Relaxed structures from a DFT study of Cu on Ga's site at the As core of the Lomer edge dislocation in GaAs (F-43m)

They can include metastable forms and reference structures, such as a clean host or a free molecule. Learned potentials proposed many of the starting structures, and made any amorphous part.

The defect in the dipole's cell (As280CuGa279), relaxed in r2SCAN:
560
Lattice="19.9079 -20.1493 -2.0116 19.9108 20.1493 1.9971 0 0 16.0337" pbc="T T T"
Ga 19.952 -18.003 -0.009
As 22.05 -16.567 -0.01
As 18.079 -16.51 -0.009
Ga 24.442 -12.284 -0.011
Ga 20.454 -12.25 -0.009
Ga 16.561 -12.137 -0.007
Ga 12.626 -12.042 0.036
As 26.518 -10.882 -0.011
As 18.548 -10.751 -0.01
As 22.465 -10.81 -0.011
As 10.614 -10.714 0.008
As 14.628 -10.705 0
Ga 8.629 -6.689 0.003
Ga 12.597 -6.689 -0.001
Ga 16.501 -6.574 -0.004
Ga 20.377 -6.475 -0.009
Ga 24.388 -6.462 -0.009
Ga 28.474 -6.37 -0.011
Ga 32.579 -6.371 -0.011
As 10.614 -5.375 -0.001
As 6.723 -5.236 -0.001
As 14.505 -5.236 -0.003
As 18.358 -5.043 -0.007
As 22.325 -5.023 -0.009
As 26.364 -4.965 -0.008
As 34.688 -4.967 -0.01
As 30.526 -4.845 -0.01
Ga 9.396 -1.249 -0.004
Ga 11.83 -1.249 -0.002
Ga 5.551 -0.83 -0.002
Ga 15.675 -0.829 -0.006
Ga 1.538 -0.745 -0.001
Ga 19.693 -0.744 -0.007
Ga 23.736 -0.692 -0.009
Ga 37.317 -0.693 -0.015
Ga 27.839 -0.597 -0.009
Ga 33.217 -0.601 -0.013
As 19.554 -19.402 1.996
Ga 18.321 -15.097 1.995
Ga 22.276 -15.144 1.995
As 20.355 -13.672 1.995
As 24.361 -13.738 1.994
As 16.527 -13.509 1.997
Ga 10.614 -9.362 2
Ga 14.626 -9.352 1.997
Ga 18.543 -9.363 1.996
Ga 22.466 -9.365 1.994
Ga 26.507 -9.39 1.994
Ga 30.526 -9.398 1.993
As 8.608 -8.035 2.002
As 12.622 -8.035 1.998
As 16.58 -7.947 1.997
As 20.48 -7.898 1.995
As 24.472 -7.924 1.994
As 28.515 -7.87 1.994
Ga 10.612 -4.041 2
Ga 6.84 -3.873 2.002
Ga 14.386 -3.874 1.999
Ga 18.162 -3.629 1.996
Ga 22.139 -3.591 1.995
Ga 26.235 -3.503 1.996
Ga 34.819 -3.505 1.994
Ga 30.528 -3.344 1.993
As 8.788 -2.523 1.999
As 12.439 -2.524 2.003
As 5.118 -2.222 2.002
As 16.109 -2.221 1.999
As 20.05 -2.15 1.997
As 24.065 -2.11 1.996
As 36.987 -2.111 1.991
As 28.233 -2.001 1.998
As 32.821 -2.002 1.996
Ga 8.185 1.903 2.001
Ga 13.044 1.903 2
Ga 4.057 2.093 2.002
Ga 17.175 2.093 1.998
Ga 21.192 2.146 1.996
Ga 25.142 2.217 1.994
Ga 35.918 2.215 1.987
Ga 28.828 2.769 1.991
Ga 32.232 2.762 1.988
As 10.615 3.102 2.001
As 6.245 3.462 2.001
As 14.987 3.46 2.001
As 19.092 3.58 2
As 23.067 3.639 1.998
As 26.765 3.957 2.002
As 34.295 3.95 1.996
As 30.535 4.386 2.038
Ga 8.604 7.719 2.001
Ga 12.63 7.718 2
Ga 16.7 7.863 2
Ga 20.688 7.898 1.999
Ga 24.58 8.015 1.996
Ga 28.506 8.113 2.037
As 10.617 9.245 2
As 14.624 9.266 2
As 18.676 9.336 1.999
As 22.592 9.398 1.995
As 26.51 9.451 2.002
Ga 24.637 13.576 1.999
Ga 16.756 13.686 2
Ga 20.764 13.673 1.998
As 18.817 15.125 1.998
As 22.781 15.106 1.998
Ga 19.952 -18.003 4.001
As 22.05 -16.567 3.999
As 18.079 -16.509 3.999
Ga 24.441 -12.284 3.999
Ga 20.454 -12.25 4
Ga 16.56 -12.137 4
Ga 12.626 -12.041 3.96
As 26.518 -10.882 3.998
As 18.547 -10.751 4.003
As 22.465 -10.81 3.999
As 10.613 -10.715 3.992
As 14.629 -10.704 3.993
Ga 8.629 -6.689 4.001
Ga 12.597 -6.69 3.997
Ga 16.501 -6.574 3.999
Ga 20.378 -6.475 3.999
Ga 24.389 -6.461 3.998
Ga 28.475 -6.369 3.997
Ga 32.578 -6.37 3.997
As 10.614 -5.375 4.003
As 6.723 -5.236 4.005
As 14.505 -5.237 4.002
As 18.358 -5.043 4
As 22.325 -5.023 3.999
As 26.364 -4.964 3.998
As 34.688 -4.966 3.996
As 30.526 -4.843 3.997
Ga 9.396 -1.248 4.004
Ga 11.83 -1.25 4.006
Ga 5.551 -0.829 4.006
Ga 15.675 -0.829 4.002
Ga 1.537 -0.743 4.007
Ga 19.693 -0.743 4.001
Ga 23.738 -0.687 3.999
Ga 37.315 -0.688 3.994
Ga 27.848 -0.574 3.997
Ga 33.207 -0.576 3.995
As 7.75 0.521 4.005
As 13.479 0.519 4.006
As 3.678 0.69 4.007
As 17.552 0.689 4.003
As 21.587 0.746 4.001
As 25.629 0.83 4
As 35.426 0.83 3.993
As 29.287 1.405 3.994
As 31.773 1.405 3.996
Ga 10.616 4.631 4.005
Ga 6.412 4.906 4.005
Ga 14.821 4.904 4.005
Ga 18.867 5.004 4.004
Ga 22.824 5.052 4.002
Ga 34.418 5.34 3.995
Ga 26.642 5.353 3.998
Cu 30.525 5.587 3.994
As 8.586 6.212 4.005
As 12.647 6.211 4.005
As 16.781 6.408 4.005
As 20.789 6.475 4.003
As 24.617 6.643 4.001
As 28.56 6.741 4.002
As 32.503 6.727 3.996
Ga 14.636 10.758 4.004
Ga 18.677 10.782 4.004
Ga 22.598 10.787 4.001
Ga 26.511 10.799 4
As 16.67 12.224 4.004
As 24.559 12.205 4.001
As 12.628 12.279 4.005
As 20.66 12.25 4.002
Ga 22.976 16.519 4.001
Ga 19.003 16.557 4.002
As 21.09 18 4.001
As 19.554 -19.405 6.005
Ga 18.295 -15.093 6.002
Ga 22.264 -15.143 6.003
As 20.336 -13.673 6.003
As 24.352 -13.739 6.002
As 16.483 -13.513 6.006
Ga 10.614 -9.361 5.989
Ga 14.627 -9.35 5.995
Ga 18.544 -9.361 6.005
Ga 22.466 -9.365 6.003
Ga 26.507 -9.39 6.002
Ga 30.526 -9.398 6.001
As 8.608 -8.033 6.003
As 12.622 -8.034 5.999
As 16.581 -7.945 6
As 20.481 -7.897 6.004
As 24.472 -7.923 6.002
As 28.515 -7.87 6.001
Ga 10.611 -4.042 6.005
Ga 6.84 -3.875 6.008
Ga 14.386 -3.876 6.005
Ga 18.162 -3.63 6.003
Ga 22.139 -3.591 6.003
Ga 26.235 -3.503 6
Ga 34.818 -3.505 5.998
Ga 30.527 -3.344 6.001
As 8.787 -2.524 6.008
As 12.439 -2.526 6.011
As 5.118 -2.222 6.011
As 16.109 -2.222 6.007
As 20.05 -2.15 6.005
As 24.065 -2.11 6.002
As 36.986 -2.111 5.998
As 28.232 -2 5.997
As 32.821 -2.002 5.995
Ga 8.185 1.903 6.01
Ga 13.043 1.902 6.01
Ga 4.057 2.093 6.012
Ga 17.174 2.092 6.008
Ga 21.191 2.145 6.007
Ga 25.141 2.217 6.005
Ga 35.918 2.215 6
Ga 28.828 2.77 5.996
Ga 32.232 2.764 6.003
As 10.615 3.102 6.01
As 6.245 3.462 6.01
As 14.987 3.459 6.01
As 19.092 3.579 6.008
As 23.067 3.638 6.007
As 26.765 3.957 5.993
As 34.295 3.951 5.994
As 30.535 4.389 5.954
Ga 8.604 7.719 6.009
Ga 12.63 7.718 6.009
Ga 16.7 7.864 6.009
Ga 20.688 7.898 6.007
Ga 24.58 8.015 6.004
Ga 28.503 8.116 5.96
As 10.617 9.245 6.009
As 14.624 9.266 6.009
As 18.676 9.336 6.008
As 22.592 9.399 6.008
As 26.508 9.453 6.002
Ga 24.637 13.576 6.002
Ga 16.755 13.686 6.008
Ga 20.763 13.673 6.006
As 18.817 15.125 6.006
As 22.781 15.106 6.005
Ga 19.949 -18.003 8.008
As 22.046 -16.568 8.007
As 18.074 -16.509 8.007
Ga 20.449 -12.25 8.008
Ga 24.438 -12.284 8.006
Ga 16.554 -12.14 8.009
Ga 12.636 -11.978 8.007
As 26.516 -10.882 8.006
As 18.541 -10.753 8.01
As 22.461 -10.811 8.007
As 10.616 -10.676 8.011
As 14.644 -10.677 8.009
Ga 8.629 -6.69 8.008
Ga 12.597 -6.691 8.004
Ga 16.503 -6.575 8.005
Ga 20.378 -6.474 8.008
Ga 24.388 -6.461 8.005
Ga 28.474 -6.37 8.005
Ga 32.579 -6.371 8.004
As 10.615 -5.376 8.01
As 6.723 -5.237 8.012
As 14.506 -5.238 8.009
As 18.359 -5.043 8.007
As 22.325 -5.022 8.007
As 26.364 -4.964 8.003
As 34.688 -4.966 8.002
As 30.526 -4.845 8.003
Ga 9.395 -1.251 8.013
Ga 11.83 -1.253 8.015
Ga 5.552 -0.831 8.015
Ga 15.674 -0.831 8.011
Ga 1.538 -0.745 8.017
Ga 19.691 -0.746 8.01
Ga 23.736 -0.692 8.007
Ga 37.316 -0.693 8.003
Ga 27.839 -0.596 8.003
Ga 33.216 -0.6 8.002
As 7.75 0.519 8.014
As 13.478 0.517 8.015
As 3.678 0.688 8.016
As 17.552 0.686 8.012
As 21.586 0.743 8.011
As 25.628 0.825 8.008
As 35.426 0.824 8.002
As 29.285 1.379 7.987
As 31.773 1.375 7.992
Ga 10.616 4.631 8.014
Ga 6.407 4.907 8.014
Ga 14.825 4.905 8.013
Ga 18.878 5.004 8.012
Ga 22.848 5.055 8.009
Ga 26.682 5.318 8.002
Ga 34.373 5.317 7.998
Ga 30.526 5.551 8.006
As 8.584 6.212 8.014
As 12.649 6.211 8.013
As 16.788 6.407 8.013
As 20.806 6.474 8.011
As 24.66 6.636 8.009
As 28.525 6.842 8.009
As 32.528 6.84 8.007
Ga 14.636 10.758 8.012
Ga 18.677 10.782 8.012
Ga 22.597 10.789 8.011
Ga 26.51 10.804 8.002
As 16.67 12.224 8.012
As 24.557 12.208 8.006
As 12.628 12.279 8.012
As 20.659 12.251 8.011
Ga 22.976 16.52 8.009
Ga 19.003 16.557 8.01
As 21.09 18 8.009
As 19.553 -19.404 10.013
Ga 18.293 -15.095 10.012
Ga 22.262 -15.144 10.011
As 20.334 -13.673 10.012
As 24.351 -13.739 10.011
As 16.479 -13.515 10.014
Ga 18.543 -9.361 10.013
Ga 22.465 -9.365 10.011
Ga 26.506 -9.391 10.01
Ga 30.526 -9.399 10.009
Ga 10.615 -9.339 10.017
Ga 14.635 -9.335 10.013
As 8.605 -8.023 10.019
As 12.627 -8.023 10.015
As 16.588 -7.936 10.014
As 20.481 -7.897 10.012
As 24.472 -7.924 10.01
As 28.514 -7.87 10.009
Ga 10.612 -4.047 10.018
Ga 6.841 -3.879 10.019
Ga 14.385 -3.881 10.016
Ga 18.16 -3.634 10.013
Ga 22.138 -3.593 10.012
Ga 26.231 -3.51 10.008
Ga 34.822 -3.512 10.007
Ga 30.527 -3.353 10.009
As 8.788 -2.529 10.016
As 12.439 -2.53 10.021
As 5.119 -2.225 10.02
As 16.108 -2.225 10.016
As 20.048 -2.153 10.015
As 24.063 -2.112 10.011
As 36.987 -2.113 10.007
As 28.23 -2.011 10.006
As 32.823 -2.014 10.006
Ga 8.184 1.903 10.018
Ga 13.044 1.902 10.018
Ga 4.055 2.094 10.02
Ga 17.175 2.092 10.016
Ga 21.192 2.145 10.014
Ga 25.135 2.212 10.011
Ga 35.919 2.212 10.005
Ga 28.796 2.689 10.005
Ga 32.259 2.689 10.008
As 10.614 3.102 10.018
As 6.243 3.462 10.018
As 14.988 3.459 10.018
As 19.094 3.579 10.016
As 23.068 3.638 10.014
As 26.771 3.942 10.008
As 34.283 3.942 10.006
As 30.527 4.286 10.024
Ga 8.603 7.719 10.018
Ga 12.631 7.718 10.017
Ga 16.703 7.863 10.016
Ga 20.694 7.897 10.015
Ga 24.588 8.009 10.012
Ga 28.505 8.171 10.007
As 10.617 9.244 10.017
As 14.626 9.265 10.016
As 18.68 9.335 10.016
As 22.6 9.395 10.014
As 26.498 9.473 10.014
Ga 24.636 13.577 10.01
Ga 16.756 13.686 10.015
Ga 20.763 13.674 10.015
As 18.816 15.126 10.015
As 22.78 15.107 10.012
Ga 19.949 -18.003 12.017
As 22.047 -16.568 12.015
As 18.074 -16.509 12.017
Ga 20.449 -12.25 12.016
Ga 24.439 -12.284 12.015
Ga 16.554 -12.14 12.018
Ga 12.636 -11.979 12.023
As 26.516 -10.882 12.014
As 18.542 -10.753 12.016
As 22.462 -10.811 12.015
As 10.616 -10.676 12.023
As 14.644 -10.677 12.018
Ga 8.629 -6.691 12.03
Ga 12.597 -6.691 12.025
Ga 16.501 -6.576 12.023
Ga 20.378 -6.475 12.016
Ga 24.387 -6.463 12.014
Ga 28.473 -6.372 12.014
Ga 32.579 -6.373 12.013
As 10.615 -5.376 12.026
As 6.723 -5.238 12.026
As 14.506 -5.238 12.024
As 18.358 -5.044 12.021
As 22.325 -5.023 12.016
As 26.363 -4.966 12.014
As 34.689 -4.969 12.013
As 30.526 -4.849 12.013
Ga 9.396 -1.251 12.021
Ga 11.83 -1.252 12.023
Ga 5.551 -0.831 12.024
Ga 15.674 -0.83 12.02
Ga 1.537 -0.745 12.024
Ga 19.692 -0.745 12.018
Ga 23.735 -0.693 12.016
Ga 37.317 -0.694 12.011
Ga 27.829 -0.614 12.014
Ga 33.225 -0.615 12.012
As 7.75 0.519 12.021
As 13.478 0.518 12.021
As 3.677 0.688 12.023
As 17.552 0.687 12.019
As 21.586 0.744 12.018
As 25.627 0.824 12.017
As 35.426 0.824 12.01
As 29.282 1.352 12.011
As 31.771 1.352 12.013
Ga 10.616 4.631 12.022
Ga 6.406 4.907 12.022
Ga 14.826 4.905 12.021
Ga 18.879 5.004 12.02
Ga 22.849 5.054 12.019
Ga 26.681 5.309 12.015
Ga 34.373 5.309 12.012
Ga 30.527 5.591 12.013
As 8.583 6.212 12.022
As 12.649 6.211 12.021
As 16.789 6.408 12.021
As 20.808 6.474 12.02
As 24.663 6.633 12.017
As 28.514 6.847 12.016
As 32.54 6.847 12.012
Ga 14.637 10.757 12.02
Ga 18.678 10.782 12.02
Ga 22.599 10.787 12.018
Ga 26.505 10.815 12.018
As 16.671 12.223 12.019
As 20.661 12.25 12.019
As 24.554 12.214 12.018
As 12.629 12.278 12.02
Ga 22.977 16.517 12.019
Ga 19.004 16.556 12.019
As 21.091 17.998 12.017
As 19.554 -19.405 14.021
Ga 18.296 -15.093 14.022
Ga 22.264 -15.144 14.02
As 20.337 -13.673 14.02
As 24.353 -13.739 14.019
As 16.483 -13.513 14.021
Ga 10.614 -9.361 14.044
Ga 14.626 -9.351 14.032
Ga 18.544 -9.361 14.021
Ga 22.466 -9.365 14.019
Ga 26.507 -9.39 14.019
Ga 30.526 -9.399 14.018
As 8.608 -8.034 14.035
As 12.622 -8.034 14.032
As 16.581 -7.946 14.029
As 20.481 -7.897 14.02
As 24.472 -7.923 14.019
As 28.515 -7.87 14.019
Ga 10.613 -4.042 14.03
Ga 6.841 -3.875 14.03
Ga 14.386 -3.875 14.027
Ga 18.161 -3.63 14.023
Ga 22.138 -3.593 14.02
Ga 26.231 -3.51 14.02
Ga 34.823 -3.513 14.018
Ga 30.528 -3.353 14.017
As 8.788 -2.525 14.025
As 12.44 -2.525 14.029
As 5.118 -2.223 14.028
As 16.109 -2.222 14.024
As 20.05 -2.151 14.023
As 24.064 -2.112 14.021
As 36.987 -2.114 14.015
As 28.23 -2.012 14.021
As 32.823 -2.015 14.019
Ga 8.184 1.902 14.026
Ga 13.044 1.903 14.026
Ga 4.055 2.093 14.028
Ga 17.175 2.093 14.023
Ga 21.192 2.146 14.022
Ga 25.135 2.212 14.022
Ga 35.919 2.212 14.016
Ga 28.795 2.689 14.018
Ga 32.259 2.689 14.018
As 10.614 3.102 14.026
As 6.243 3.462 14.026
As 14.988 3.459 14.026
As 19.094 3.579 14.025
As 23.068 3.639 14.024
As 26.771 3.942 14.021
As 34.282 3.942 14.019
As 30.527 4.285 14
Ga 8.603 7.719 14.026
Ga 12.631 7.718 14.025
Ga 16.703 7.863 14.025
Ga 20.694 7.897 14.024
Ga 24.588 8.009 14.022
Ga 28.506 8.17 14.025
As 10.617 9.245 14.025
As 14.626 9.266 14.025
As 18.68 9.336 14.024
As 22.6 9.396 14.021
As 26.499 9.472 14.022
Ga 24.636 13.576 14.025
Ga 16.757 13.684 14.024
Ga 20.763 13.673 14.023
As 18.817 15.124 14.023
As 22.781 15.106 14.024
As 7.749 0.52 16.03
As 13.479 0.52 16.03
As 3.677 0.689 16.032
As 17.552 0.688 16.028
As 21.587 0.744 16.026
As 25.628 0.825 16.026
As 35.426 0.823 16.018
As 29.284 1.377 16.035
As 31.772 1.373 16.033
Ga 10.616 4.631 16.03
Ga 6.407 4.907 16.03
Ga 14.825 4.905 16.03
Ga 18.878 5.004 16.029
Ga 22.848 5.056 16.029
Ga 26.682 5.317 16.028
Ga 34.373 5.316 16.026
Ga 30.527 5.548 16.02
As 8.584 6.212 16.03
As 12.649 6.211 16.03
As 16.788 6.408 16.029
As 20.806 6.474 16.028
As 24.66 6.636 16.025
As 28.527 6.84 16.023
As 32.529 6.839 16.017
Ga 14.636 10.758 16.029
Ga 18.677 10.782 16.029
Ga 22.597 10.789 16.026
Ga 26.51 10.803 16.033
As 16.671 12.224 16.029
As 24.558 12.206 16.03
As 12.628 12.278 16.03
As 20.66 12.251 16.026
Ga 22.977 16.518 16.028
Ga 19.005 16.555 16.027
As 21.091 17.998 16.026
